HSE12 gives the (110) facet of Y$_{4}$ScCu$_{5}$ (space group P4/mmm) (9.6-Å-thick slab) a density of states within about 0.2 eV of the Fermi level of 0.689 states/eV per atom.

r2SCAN+D3(BJ) gives the (100) facet of La$_{2}$Ag$_{2}$O$_{5}$ (space group C2/m) (18.4-Å-thick slab) a density of states within about 0.2 eV of the Fermi level of 0.271 states/eV per atom.

DFT (r2SCAN) gives the (0001) surface of ScPt2Zn2Ga2 (space group R-3m) (20.7 Å film) a density of states within about 0.2 eV of the Fermi level of 0.431 states/eV per atom.

HSEsol predicts that the (110) surface of Y4ZnAl3 (space group P4/mmm) (7.5 Å film) (remark: doubtful) has a density of states within about 0.2 eV of the Fermi level of 0.669 states/eV per atom.

WC predicts that the (110) facet of L10 FeNi (3.5-Å-thick slab) has a density of states within about 0.2 eV of the Fermi level of 0.980 states/eV per atom, a spin polarisation near the Fermi level of -68.74 % and a largest spin moment on one atom of 2.945 μB.

DFT (PBEsol) predicts that the (110) surface of Sc8C2O (space group C2/m) (5.6 Å film) has a density of states within about 0.2 eV of the Fermi level of 1.291 states/eV per atom.

DFT (PBEsol) predicts that a thin (10$\bar{1}$0)-oriented layer of Mn$_{2}$AlO$_{6}$ (~8 Å thick, indexed on the ordered crystal's axes) has a density of states within about 0.2 eV of the Fermi level of 0.325 states/eV per atom, a spin polarisation near the Fermi level of 94.99 % and a largest spin moment on one atom of 2.337 μB.

AM05 predicts that the (110) facet of Ti$_{2}$WAl (space group Fm$\bar{3}$m) (8.9-Å-thick slab) has a density of states within about 0.2 eV of the Fermi level of 1.019 states/eV per atom.